Task: estimate the ωB97X-D3(BJ) result for the gas-phase ligand-exchange reaction SiHCl2CH3 + Al(CH3)3 → SiCl2(CH3)2 + AlH(CH3)2.
Answer: length of the newly formed Si–C bond in the first product 1.85 angstrom, first-product Mayer bond order for the newly created Si–C bond 1.16, Hirshfeld partial charge on the Si atom of the first product 0.38 e, length of the new aluminum–hydrogen bond in the second reaction product 1.59 angstrom, second-product Mayer bond order for the newly created Al–H bond 0.94 and charge on the aluminum centre in the second product by Hirshfeld partitioning 0.55 e

Task: estimate the B3LYP-D4/C-PCM result for the intermediate in the aqueous cleavage of the Si-C bond of Si(OH)3-CH3 (a cluster model of a low-k organosilicate) by HF2⁻ (no further explicit waters, etchant at 1 mol/L, associative path; at this point: adduct).
Answer: Si-C bond distance (bond to the leaving group) 1.875 angstrom, internuclear separation R(Si–F) of the new bond 1.774 angstrom and angle subtended at the central atom by the added group and the leaving group 91 deg